Calculated properties

| Crystal | Symmetry | Functional | Result |
|---|---|---|---|
| orthorhombic CsPdH₂ (cesium palladium hydride) | Cmcm | r2SCAN | unscreened Drude plasma energy 2.57 eV; minimum Drude plasma frequency over polarization directions 0.51 eV; lowest-energy plasmon 1.88 eV; interband transition threshold 1.97 eV; transparency window width above the plasmon energy 0.08 eV; solar energy absorption of an opaque layer 72 % |
| tetragonal La-Pt-Cu-Ga compound LaPt₂CuGa | I4̄m2 | r2SCAN | unscreened Drude plasma energy 5.10 eV; minimum Drude plasma frequency over polarization directions 4.14 eV; lowest-energy plasmon 13.03 eV; plasmonic figure of merit −ε′/ε″ at 633 nm 0.05; solar energy absorption of an opaque layer 39 %; T_vis of a 10 nm film 29 % |
| tetragonal Y-Pt-Al compound YPt₆Al | P4/mmm | r2SCAN | unscreened Drude plasma energy 4.28 eV; minimum Drude plasma frequency over polarization directions 4.02 eV; solar energy absorption of an opaque layer 42 %; T_vis of a 10 nm film 16 %; energy width ΔE of the hyperbolic window 0.00 eV; mean imaginary part of the interband dielectric function from 800 to 2500 nm 31 |
| orthorhombic Hf-Ti-In compound HfTi₄In | Cmmm | r2SCAN | unscreened Drude plasma energy 2.30 eV; minimum Drude plasma frequency over polarization directions 1.75 eV; lowest-energy plasmon 16.33 eV; plasmonic figure of merit −ε′/ε″ at 633 nm 0.02; solar energy absorption of an opaque layer 41 %; T_vis of a 10 nm film 20 % |
| tetragonal Nb-Mo-Rh compound Nb₅Mo₄Rh | P4/mmm | r2SCAN | unscreened Drude plasma energy 4.92 eV; minimum Drude plasma frequency over polarization directions 4.06 eV; lowest-energy plasmon 11.16 eV; plasmonic figure of merit −ε′/ε″ at 633 nm 0.35; solar energy absorption of an opaque layer 33 %; T_vis of a 10 nm film 18 % |
| monoclinic Sr-Ag-Zn compound SrAg₉Zn₃ | C2/m | r2SCAN | unscreened Drude plasma energy 6.06 eV; minimum Drude plasma frequency over polarization directions 5.84 eV; lowest-energy plasmon 7.46 eV; plasmonic figure of merit −ε′/ε″ at 633 nm 1.8; solar energy absorption of an opaque layer 18 %; T_vis of a 10 nm film 35 % |
| Sc2IrGa | Fm-3m | r2SCAN | unscreened Drude plasma energy 4.43 eV; lowest-energy plasmon 13.59 eV; plasmonic figure of merit −ε′/ε″ at 633 nm 0.14; solar energy absorption of an opaque layer 47 %; T_vis of a 10 nm film 50 %; mean imaginary part of the interband dielectric function from 800 to 2500 nm 32 |
| tetragonal In₂BiSe (indium bismuth selenide) | I4₁/amd | r²SCAN+rVV10 | unscreened Drude plasma energy 5.16 eV; minimum Drude plasma frequency over polarization directions 4.76 eV; lowest-energy plasmon 13.91 eV; solar energy absorption of an opaque layer 41 %; T_vis of a 10 nm film 18 %; energy width ΔE of the hyperbolic window 0.00 eV |
| tetragonal Y-Sc-Ga compound Y₂ScGa₉ | P4/mmm | r2SCAN | unscreened Drude plasma energy 6.38 eV; minimum Drude plasma frequency over polarization directions 6.33 eV; lowest-energy plasmon 14.33 eV; plasmonic figure of merit −ε′/ε″ at 633 nm 0.35; solar energy absorption of an opaque layer 29 %; T_vis of a 10 nm film 12 % |
| Zr4N3 | I4/mmm | r2SCAN | unscreened Drude plasma energy 4.28 eV; minimum Drude plasma frequency over polarization directions 4.19 eV; lowest-energy plasmon 15.07 eV; plasmonic figure of merit −ε′/ε″ at 633 nm 0.36; solar energy absorption of an opaque layer 40 %; T_vis of a 10 nm film 32 % |
| orthorhombic LaSnGe (lanthanum tin germanide) | Cmcm | r2SCAN | unscreened Drude plasma energy 4.64 eV; minimum Drude plasma frequency over polarization directions 2.71 eV; lowest-energy plasmon 13.29 eV; plasmonic figure of merit −ε′/ε″ at 633 nm 0.38; solar energy absorption of an opaque layer 38 %; T_vis of a 10 nm film 30 % |
| orthorhombic Ca-Zn-Al compound Ca₄ZnAl₃ | Pmm2 | r2SCAN | unscreened Drude plasma energy 3.69 eV; minimum Drude plasma frequency over polarization directions 1.65 eV; lowest-energy plasmon 11.52 eV; plasmonic figure of merit −ε′/ε″ at 633 nm 0.68; solar energy absorption of an opaque layer 36 %; T_vis of a 10 nm film 36 % |
| cubic Ta-Ni-Ru-Zn compound TaNiRuZn | F4̄3m | r2SCAN | unscreened Drude plasma energy 4.21 eV; lowest-energy plasmon 16.18 eV; solar energy absorption of an opaque layer 46 %; T_vis of a 10 nm film 19 %; mean imaginary part of the interband dielectric function from 800 to 2500 nm 24 |
| orthorhombic Ca-Ni-Ga compound CaNiGa₃ | Cmcm | r2SCAN | unscreened Drude plasma energy 4.21 eV; minimum Drude plasma frequency over polarization directions 4.03 eV; lowest-energy plasmon 13.79 eV; plasmonic figure of merit −ε′/ε″ at 633 nm 0.27; solar energy absorption of an opaque layer 39 %; T_vis of a 10 nm film 26 % |
| hexagonal Er-Ni-In compound ErNiIn | P6̄2m | r2SCAN | unscreened Drude plasma energy 3.88 eV; minimum Drude plasma frequency over polarization directions 3.12 eV; lowest-energy plasmon 14.03 eV; solar energy absorption of an opaque layer 43 %; T_vis of a 10 nm film 23 %; energy width ΔE of the hyperbolic window 0.00 eV |
| YRh4Ge6 | I-42m | r2SCAN | unscreened Drude plasma energy 2.96 eV; minimum Drude plasma frequency over polarization directions 1.36 eV; lowest-energy plasmon 18.14 eV; solar energy absorption of an opaque layer 52 %; T_vis of a 10 nm film 19 %; energy width ΔE of the hyperbolic window 0.00 eV |
| triclinic Ag-Zn-Ga compound Ag₂Zn₆Ga₃ | P1̄ | r2SCAN | unscreened Drude plasma energy 7.12 eV; minimum Drude plasma frequency over polarization directions 6.10 eV; lowest-energy plasmon 12.39 eV; plasmonic figure of merit −ε′/ε″ at 633 nm 1.1; solar energy absorption of an opaque layer 19 %; T_vis of a 10 nm film 13 % |
| cubic Mo-Fe-Ru compound MoFe₄Ru | F4̄3m | r2SCAN | unscreened Drude plasma energy 3.07 eV; lowest-energy plasmon 9.70 eV; plasmonic figure of merit −ε′/ε″ at 633 nm 0.10; solar energy absorption of an opaque layer 37 %; T_vis of a 10 nm film 13 %; mean imaginary part of the interband dielectric function from 800 to 2500 nm 51 |
| Ba2MgGa4Sn3 | P-4m2 | r2SCAN | unscreened Drude plasma energy 4.14 eV; minimum Drude plasma frequency over polarization directions 1.18 eV; lowest-energy plasmon 11.58 eV; plasmonic figure of merit −ε′/ε″ at 633 nm 0.01; solar energy absorption of an opaque layer 39 %; T_vis of a 10 nm film 19 % |
| monoclinic Sc₄Ni₂AlGe₄ (scandium nickel aluminum germanide) | C2/m | r2SCAN | unscreened Drude plasma energy 2.23 eV; minimum Drude plasma frequency over polarization directions 1.54 eV; lowest-energy plasmon 16.72 eV; solar energy absorption of an opaque layer 48 %; T_vis of a 10 nm film 23 %; energy width ΔE of the hyperbolic window 0.00 eV |
| cubic Ti-Fe-Rh compound TiFe₂Rh | F4̄3m | r2SCAN | unscreened Drude plasma energy 3.33 eV; lowest-energy plasmon 12.11 eV; solar energy absorption of an opaque layer 39 %; T_vis of a 10 nm film 17 %; mean imaginary part of the interband dielectric function from 800 to 2500 nm 47 |
| Sc6Ge2P3Se | C2/m | r2SCAN | unscreened Drude plasma energy 2.87 eV; minimum Drude plasma frequency over polarization directions 2.15 eV; lowest-energy plasmon 17.33 eV; solar energy absorption of an opaque layer 55 %; T_vis of a 10 nm film 37 %; energy width ΔE of the hyperbolic window 0.00 eV |
| tetragonal Ca-Y-Zn compound CaY₃Zn₂ | P4/mmm | r2SCAN | unscreened Drude plasma energy 2.65 eV; minimum Drude plasma frequency over polarization directions 1.81 eV; lowest-energy plasmon 11.71 eV; plasmonic figure of merit −ε′/ε″ at 633 nm 0.29; solar energy absorption of an opaque layer 43 %; T_vis of a 10 nm film 34 % |
| tetragonal As1 Ge1 Ni6 | P4/mmm | r2SCAN | unscreened Drude plasma energy 3.01 eV; minimum Drude plasma frequency over polarization directions 2.71 eV; lowest-energy plasmon 18.61 eV; plasmonic figure of merit −ε′/ε″ at 633 nm 0.60; solar energy absorption of an opaque layer 36 %; T_vis of a 10 nm film 21 % |